Calculated properties

| Crystal | Case | Method | Remark | Activation entropy at 298 K and 1 bar (from separated reactants, singlet path) [J/(mol K)] | Zero-point contribution to the activation enthalpy (from separated reactants, singlet path) [kJ/mol] |
|---|---|---|---|---|---|
| the gas-phase reaction Hf(CH3O)3Cp + SiH(OSiH3)3 → HfH(CH3O)3 + Si(OSiH3)3(cyclo[CHCHCHCHCH]) | second reactant: a molecular model of a hydride; surface modeled: silica | ωB97X-D3(BJ) | another of the model's groups binds in the highest saddle, which may lie too low | -230.5 | 5.3 |